Simulation summary

A randomly substituted solid solution of InN0.967P0.033 (space group P6_3mc, No. 186) was studied in HSE, where its calculated band gap equals 0.61 eV.
Within r2SCAN+rVV10 with HSE06 band edges, Sb at the Se position in GeAsSe (space group C2/m, No. 12) is found to have a unpaired electrons (charge +1) of 0.00 and a unpaired electrons (charge 0) of 1.
Within HSE, Cr at the As position in SrAgAsO4 (space group Cmcm, No. 63) is found to have a transition level above valence band (+1/0) of 1.38 eV, a transition level below conduction band (+1/0) of 1.75 eV, a transition level above valence band (0/-1) of 2.43 eV and a transition level below conduction band (0/-1) of 0.70 eV.
Within r2SCAN with HSE06 band edges, antisite Rb on the La sublattice in RbLaW2O8 (space group C2/m, No. 12) (remark: further charges may be stable) is found to have an emission width at 300 K (electron capture at charge -1) of 0.73 eV.
Within r²SCAN, Zr4CN (space group I4_1md, No. 109) is found to have a nearest neighbours (Zr–N) of 2.26 Å and a nearest neighbours (Zr–C) of 2.30 Å.
Within r2SCAN+rVV10 with HSE06 band edges, F at the Te position in ordered Cd0.5Zn0.5Te (space group Cm, No. 8) (Wyckoff site 2a, (x, y, z) = (0.05, 0, 0.7), atomic chemical potentials minimizing the defect formation energy) is found to have a formation energy with Fermi level in mid gap of 1.57 eV.
Mg2Al2Se5(0001) (space group P-3m1, No. 164) (terminated by Se over Al) was studied in r2SCAN+rVV10, where its surface energy equals 0.12 J/m2.
An O vacancy in BaZnO2 (space group P3_121, No. 152) was studied in DD-RSH-CAM (remark: further charges may be stable), where its transition level above valence band (+2/+1) equals 3.09 eV, its transition level below conduction band (+2/+1) equals 2.35 eV, its transition level above valence band (+1/0) equals 3.52 eV and its transition level below conduction band (+1/0) equals 1.92 eV.